Simulation summary

When Cl at an interstitial site in amorphous InGaZnO4 formed by cooling at 270 K/ps (site average, E_F at the conduction-band edge, referenced to ½Cl2) is calculated with DFT (r2SCAN) (remark: a learned potential made the glass; not checked against measurements), the energy required to form the defect in charge state -1 is -1.18 eV. We ran DFT (r2SCAN) on the complex formed by a H interstitial and an O interstitial (H_{i}–O_{i}) in β-Ga2O3 (q = -1) (remark: such values missed their lab check, which had only other elements) and found that its mean initial-state Ga 2p binding energy shift of 2 atoms at 2.2 Å from the defect centre, relative to the pristine crystal is -0.85 eV, its initial-state Ga 2p BE shift vs. pristine bulk (one atom, 2.4 Å from defect center) is -0.28 eV, its initial-state Ga 2p BE shift vs. pristine bulk (one atom, 2.6 Å from defect center) is 0.04 eV and its mean initial-state Ga 2p binding energy shift of 2 atoms at 2.7 Å from the defect centre, relative to the pristine crystal is -0.06 eV. When the product complex of the gas-phase reaction Hf(CH3O)(MeCp)2(CH3) + SiH(NH2)3 → HfH(CH3O)(MeCp)2 + Si(CH3)(NH2)3 (singlet; second reactant: a molecular model of a hydride on nitride; surface modeled: silicon nitride) is calculated with ωB97X-D3(BJ), the entropy relative to the separated reactants at 298 K and 1 bar is -182.7 J/(mol K) and the Hirshfeld partial charge summed over the first reactant's atoms is 0.14 e. We ran ωB97M-V with measured sublimation enthalpies and rev-vdW-DF2's formation energy of the solid on the reaction 3 Rh(acac)3(g) + 2 Si2H6(g) → Rh3Si4(s) + 9 CH3CCH(g) + 9 CH2CO(g) + 3/2 H2(g) + 9 H2O(g) (acac: acetylacetonate) (remark: this method missed its lab check) and found that its change in enthalpy on reaction, ΔH, at 298 K is 17.41 eV.